## slab model of the orthorhombic Pca21 ZrO2 (101) surface (free-standing, 8 cation layers), polar axis along c, clean surfaces
HSE06 on r2SCAN+rVV10 geometries results
remark: not checked against measurements; it may have no barrier to the lower form; only metastable; the k-mesh can miss a band edge
electron affinity from the bulk CBM at the positive polar surface: 1.07 eV
electron affinity from the bulk CBM at the negative polar surface: 2.90 eV

## bare Ru(0001) slab, reaction HfCp(NMe2)3 → C11H22HfN3* + H* (by C-H scission; HfCp(NMe2)3 = (cyclopentadienyl)tris(dimethylamido)hafnium) at a full inhibitor layer of (dimethylamino)trimethylsilane (bound by SiMe3(NMe2) → SiC5H14N* + ½ H2; 1.9 per nm²), 1.57 nm² surface unit cell
rev-vdW-DF2//r2SCAN+rVV10 results
remark: not checked against measurements; the inhibitors move aside, over an unknown barrier
ΔE, separated reactants → adsorbed products: -0.45 eV

## reaction IrO(OH)2(g) + e⁻ → IrO(OH)⁺(g) + OH⁻(g) + e⁻
B2GP-PLYP-D3(BJ)//ωB97X-D3(BJ) results
remark: not checked against measurements
thermodynamic threshold (T = 0 K): 10.78 eV

## stack of 3 H-MoTe2 monolayers arranged as AbA CaC AbA, site letters run upward through the stack, cations lowercase and anions uppercase
DFT-LDA results
remark: not checked against measurements
absolute VBM position (referenced to the vacuum above): -5.060 eV
conduction band minimum relative to the top vacuum level: -4.198 eV

## a-Si3N4 with an areal density of 4.3 per nm² for NH2 and 4.3 per nm² for NH, reaction Ru(tmm)(CO)3 → Ru(tmm)(CO)2* + CO (Ru(tmm)(CO)3 = tricarbonyl(trimethylenemethane)ruthenium), A = 1.16 nm², P = 10 Pa
transition-state theory on HSE06-D3(BJ)//r2SCAN+rVV10 results
remark: r2SCAN+rVV10 missed its lab check on sticking probabilities; its edge-sharing tetrahedra may be unusually reactive; one patch of a glass that a learned potential made; the slab has a lower form
Arrhenius activation energy Ea with the adsorbed state as initial state, T = 250 °C: 1.58 eV
decadic logarithm of the rate coefficient in s⁻¹ for reaction out of the adsorbed state at 250 °C: -2.3
log10 of the rate constant of the reverse reaction in s⁻¹ at 250 °C: 3.8
base-10 logarithm of the reactive sticking coefficient, 250 °C: -13.1

## adsorbed Cu cluster of size n = 4 on Si(110) whose top Si atoms each carry one H, lowest total energy among the structures sampled, no cluster-surface reaction
DFT (PBEsol) results
remark: the same calculation in r2SCAN+rVV10 missed its lab check; rests on an intact structure that is metastable against reacting with the surface
binding energy per atom relative to isolated adatoms (positive = bound): 0.46 eV
formation energy per atom with respect to bulk metal: 1.48 eV
Eb/n relative to isolated gas-phase atoms (positive = bound): 2.59 eV
energy to split into supported clusters of 2 and 2 atoms: 1.55 eV

## F/a-Al2O3 at 7.2 F atoms nm⁻², C atom (bonded to H and 2 C; one of 3 alike) of intact adsorbed pyridine, coverage 0.90 × 10¹⁴ cm⁻²
r2SCAN ΔSCF on r2SCAN+rVV10 geometries results
remark: not checked against measurements; one small patch, and a learned potential made the glass; the surface is metastable, as it has a lower form
core-level C 1s binding-energy shift (relative to C bonded to H and 2 C in gaseous pyridine, 1.39 and 1.39 Å from its heavy neighbours): 1.34 eV
initial-state part of the C 1s shift (relative to C bonded to H and 2 C in gaseous pyridine, 1.39 and 1.39 Å from its heavy neighbours): 2.08 eV
final-state (screening) part of the C 1s shift (relative to C bonded to H and 2 C in gaseous pyridine, 1.39 and 1.39 Å from its heavy neighbours): -0.74 eV

## the reaction cyclo[CCCHCHCHCH]* → CCHCHCHCHC* on Mo(110)
optB88-vdW//rev-vdW-DF2 results
remark: the same calculation in rev-vdW-DF2 missed its lab check
energy barrier for the surface reaction from the adsorbed initial state: 0.97 eV

## surface reaction AlF2_ads → AlF_ads + F_ads on IrAl(110), Al/Ir termination
harmonic transition-state theory on RPBE//rev-vdW-DF2 results
base-10 logarithm of the forward reaction rate constant in s⁻¹ at 200 °C: 3.4
base-10 logarithm of the forward reaction rate constant in s⁻¹ at 300 °C: 5.1
base-10 logarithm of the forward reaction rate constant in s⁻¹ at 400 °C: 6.3
lg(k_rev/s⁻¹) at 300 °C, site-normalised, unit coverages: 10.8

## SiO2/Si(001) interface (model 4), Si dangling bond (backed by three Si, a centre of the Pb family) near the interface, 1.3 Å into the Si from interface 1, total charge 0, reaction: Si• + H2 → Si-H + H
r2SCAN meta-GGA results
remark: one path at one site in one model; the released atom ends up bonded, not free; only H's modes are counted; the same calculation in HSE06 missed its lab check
change in forward barrier height due to zero-point energy, for hydrogen: -0.123 eV
zero-point energy of the transition state minus that of the reactant state, with deuterium: -0.087 eV
zero-point contribution to the barrier of the back reaction with hydrogen: -0.112 eV
ZPE correction to the reverse activation energy (D): -0.079 eV
ZPE(final state) − ZPE(initial state), H isotope: -0.012 eV
reaction-energy shift from zero-point motion for ²H: -0.008 eV

## second transition state in the aqueous cleavage of the P-O bond of PH(O)(OCH2CH3)-OCH2CH3 by acid hydrolysis with H3O⁺, 3 further explicit waters, etchant at 1 mol/L, associative path; at this point: H transfer
B3LYP-D4/C-PCM results
interatomic distance r(P-O) for the bond to the departing group: 1.609 Å
imag. freq. (abs. value): 548 cm-1

## amorphous WO3 with 4.1 × 10¹⁴ OH/cm² (model of W native oxide), HfCl4 adsorbed on a full inhibitor layer of acetic acid (bound by AcOH + OH* → C2H3O2* + H2O; 3.4 per nm²), 1.46 nm² surface unit cell
rev-vdW-DF2//r2SCAN+rVV10 results
remark: not checked against measurements; one patch of a glass that a learned potential made
energy of molecular adsorption, with negative values meaning bound: -1.14 eV

## one H2O molecule on free-standing graphene with a divacancy
RPBE-D3(0) on r2SCAN+rVV10 geometries results
remark: r2SCAN+rVV10 missed its lab check on the few such cases measured; the molecule can also react with the sheet
energy of the physisorbed state relative to the separated adsorbate and surface: -0.157 eV

## aqueous oxidation of the Si-Si bond of SiH3-SiH3 (a cluster model of silicon) by H2O2 with HCl, 3 additional explicit water molecules, 1 M preassociated etchant, single-step oxidation
PBE0-D3(BJ)/SMD//B3LYP-D4 results
remark: this method missed its lab check; the change with temperature is unreliable
log10 of the Eyring rate constant per bond (s⁻¹) at 80 °C and 1 M preassociated etchant: -6.8

## amorphous InGaZnO4 of low density (5.53 g/cm³), In atom (bonded to 5 O at 2.01 to 2.27 Å), defect-free, quenched sample 5
r2SCAN meta-GGA results
remark: such values missed their lab check, which had only other elements; a learned potential made the glass
C_Q(¹¹⁵In): -254 MHz
asymmetry parameter η of the electric field gradient tensor: 0.88

## reaction AlH(N(CH3)2)* → AlH* + N(CH3)2* on Al-terminated θ-CuAl2(001)
optB88-vdW//rev-vdW-DF2 results
remark: the same calculation in rev-vdW-DF2 missed its lab check; the surface itself rearranges
energy barrier for the surface reaction from the adsorbed initial state: 0.99 eV

## barium-doped tetragonal ZrO2 (space group P42/nmc) with Ba on 6.25% of its cation sites and compensating vacancies on 3.12% of its O sites, coherent with the (001) plane of the polar phase at -2% biaxial strain, in its own most stable orientation, one SQS supercell (Zr30Ba2O62)
DFT-LDA results
remark: the same calculation in r2SCAN+rVV10 missed its lab check; the tetragonal cell is distorted, and is tetragonal only on average
mean static dielectric constant at fixed strain: 35.4
static relative permittivity perpendicular to the film (constant strain, fourfold axis normal to the film): 27.2
smallest principal static relative permittivity, strain-clamped: 27.1
intermediate principal value of the clamped static dielectric tensor: 35.8
largest principal static dielectric constant at fixed strain: 43.3

## Si3Ge (P-4m2) with C on 2.08% of the Si sites (7.5×10²⁰ cm⁻³), ordered alloy, periodic array of neutral dopants, site beside 4 Si, at the undoped r2SCAN lattice, site symmetry -42m, no spin-orbit coupling
LAK on r2SCAN geometries results
remark: not checked against measurements; another form is close in energy, and other methods may prefer it
conduction band velocity normalized to the undoped band's at the level one electron per dopant would reach (corrected for the dopant array's band folding): 0.95
unfolded conduction band (CB) weight at the Fermi level for an electron density equal to the dopant density: 91 %
C character of the conduction band at the Fermi level corresponding to one electron per dopant: 2.1 %
pre-doping CB weight on the replaced atom at EF for 1 e⁻ per dopant: 1.6 %

## Ru2Al3 (I4/mmm), antisite disorder, long-range order parameter 0.75, where 1 is ordered and 0 random
DFT (PBEsol) results
RMS atomic displacement from lattice sites: 0.18 Å
largest principal strain against the perfect crystal at equal volume (in any cell, uncertain by up to 2 points): 2.4 %

## gaseous Mo(MeCp)(CO)2, name: dicarbonyl(methylcyclopentadienyl)molybdenum
B2GP-PLYP-D3(BJ)//ωB97X-D3(BJ) results
remark: not checked against measurements; spin-contaminated
vertical detachment energy (VDE) of the anion: 2.14 eV

## indium zinc oxide (amorphous, 1 In per 2 Zn), Zn atom (bonded to 4 O; 2.52 Å from the defect) (the higher in coupling of 2 such) at interstitial H (charge -1; as a hydroxyl; nearest metals Zn at 2.5 Å, Zn at 2.5 Å, In at 2.5 Å, Zn at 2.6 Å and Zn at 2.8 Å)
LAK on r2SCAN geometries results
remark: such values missed their lab check; a learned potential made the glass; metals trap two of the electrons, and in HSE06 such forms are almost never as stable as charge +1; the sign means little, as η is near 1
electric quadrupole interaction constant C_Q(⁶⁷Zn): 13.5 MHz

## polar orthorhombic (Pca21) HfO2 with Al on 6.25% of the cation sites and compensating vacancies on 1.56% of the O sites, -3% biaxially strained (001) film, disorder represented by a single Hf30Al2O63 SQS, concerted polarization flip via Pbcm as the oxygens pass between cations from one side of their plane to the other
r2SCAN meta-GGA results
remark: not checked against measurements
ΔEsw (switching barrier): 128.9 meV per formula unit
relative energy of the reversed state (initial state = 0, dopants not redistributed): 16.1 meV per formula unit
spontaneous polarisation along c, taken as half the switched charge: 67.4 μC cm⁻²

## TiC (Fm-3m, cubic), random distribution of O on the C sublattice, defect-to-lattice-site ratio 2.9:100, corresponding to 6% of the carbon positions
r2SCAN on PBEsol geometries results
approximate Ti share of the projected DOS at the Fermi level: 76 %
approximate C share of the projected DOS at the Fermi level: 23 %
approximate O share of the projected DOS at the Fermi level: 1 %

## a free-standing (101) film of 5 cation layers cut from tetragonal (P42/nmc) Hf0.5Zr0.5O2, indexed on a 3.6 × 3.6 × 5.2 Å cell, Hf and Zr in alternate planes, with 4 × (O added as a peroxide) on each face per 45 Å² cell
r2SCAN on r2SCAN+rVV10 geometries results
remark: not checked against measurements; it may have no barrier to the lower form; only metastable
surface energy γ (mean of both faces, relative to the crystal and free O2 at 0 K): 2.1 J/m²
energy with respect to the bulk monoclinic (P21/c) phase and isolated O2 at 0 K: 702.4 meV per cation
energy to add oxygen from O2 to the adsorbate-free film as peroxide, per added atom (negative if downhill): 0.573 eV
absolute vacuum-level difference between the two surfaces: 0.46 eV

## polar orthorhombic (Pca21) ZrO2 with Ba on 3.12% of the cation sites and compensating vacancies on 1.56% of the O sites, uniform switching with polar-spacer interchange, (111) film, ε_biax = +3%, one quasirandom Zr31BaO63 cell
HSE06 on r2SCAN+rVV10 geometries results
remark: not checked against measurements; the band's highest image may be no saddle
ΔEsw (switching barrier): 22.2 meV per formula unit

## the reaction cyclo[CH2CH2CH2CH2CH2]* → cyclo[CH2CH2CH2CH2CH]* + H* on Ni(111)
optB88-vdW//rev-vdW-DF2 results
remark: not checked against measurements
ΔE of reaction with adsorbates at infinite separation: 0.37 eV

## an isolated pair of neutral Mg and Fe atoms, lowest electronic state found
scalar-relativistic r2SCAN results
ε_HOMO(R = 0.45 Å): -7.03 eV
ε_HOMO(R = 0.5 Å): -7.25 eV
ε_HOMO(R = 0.6 Å): -6.94 eV
ε_HOMO(R = 0.7 Å): -6.04 eV
ε_HOMO(R = 0.8 Å): -4.60 eV
ε_HOMO(R = 0.9 Å): -3.30 eV

## α-quartz SiO2, Pd replacing Si
r2SCAN with HSE06 band edges results
remark: less sure for a partly filled d or f shell; the host's gap may be too narrow
charge-state transition level (+/0) referenced to the VBM: 1.37 eV
charge-state transition level (+/0) under the CBM: 6.42 eV
charge-state transition level (0/-) referenced to the VBM: 3.12 eV
charge-state transition level (0/-) under the CBM: 4.68 eV
charge-state transition level (-/2-) referenced to the VBM: 5.40 eV
charge-state transition level (-/2-) under the CBM: 2.39 eV

## reaction Al(Me-amd)* → Al* + Me-amd* on Al/Co-terminated CoAl(110), Me-amd: N,N'-dimethylacetamidinate
RPBE//rev-vdW-DF2 results
remark: a much lower path may exist; DFT didn't follow the whole path
energy barrier for the surface reaction from the adsorbed initial state: 2.04 eV

## gallium zinc oxide (amorphous, 1 Ga per 2 Zn), O atom (bonded to 1 Ga and 3 Zn; 2.61 Å from the defect) at an O vacancy holding one H (charge -1; as H on metal; the missing O was bonded to 2 Ga and 1 Zn; nearest metals Zn at 1.6 Å, Ga at 1.8 Å, Zn at 3.0 Å, Ga at 3.2 Å and Zn at 3.3 Å)
r2SCAN meta-GGA results
remark: not checked against measurements; a learned potential made the glass; metals trap two of the electrons, and in HSE06 such forms are almost never as stable as charge +1; without the cell's charged background, about 0.2 eV higher per unit of positive charge; with the core hole its sign may differ
initial-state oxygen 1s core-electron binding energy minus its mean value in the film without defects: 0.06 eV
initial-state contribution to the O 1s binding energy shift, referenced to the same atom with no defect present: -0.61 eV

## zinc blende AlN co-doped with 33.3% Mg and 16.7% V on the cation sites, fully relaxed, single Al24Mg16V8N48 SQS
r2SCAN meta-GGA results
remark: not checked against measurements
lattice constant a: 4.493 Å

## an O vacancy near the interface of amorphous Al2O3 on amorphous InGa3Zn2O8, 4.0 Å into the amorphous InGa3Zn2O8 from interface 1, at a site bonded to 2 Ga + 1 In
HSE06 hybrid DFT results
remark: one site in one model; shallow levels aren't counted; a nearby site is lower; a lower state of another sort isn't counted; a lower structure may be missing
q(EF = E_VBM), a-InGa3Zn2O8: 2 e
equilibrium charge state at EF = EC in a-InGa3Zn2O8: 0.00 e